1. RbCdInIBr5 [P1]: GGA-PBEsol (remark: doubtful: the cell and its end members may not have kept one structure) formation energy referenced to the P312 phases of RbCdInBr₆ and RbCdInI₆ -2.385 meV atom⁻¹